Calculations on CuLiO2 (Fd-3m) with HSE06 yield a volume of 8.5 A^3/atom.